Calculated properties

Formula & Case & Functional & Shortest Cl-Al bond length between adsorbate and surface [Å] \\
\hline
atomic Cl adsorbed on bare α-Al2O3(1-102) & coverage 0.82 per nm² & r2SCAN+rVV10 & 2.35 \\